Simulation summary

| Compound | Symmetry | Functional | Remark | ΔE relative to the Pn-3m configuration [meV atom⁻¹] |
|---|---|---|---|---|
| Au2Sn3Pb | P-4m2 | LDA | doubtful: it includes the strain energy of another functional's geometry | -4.550 |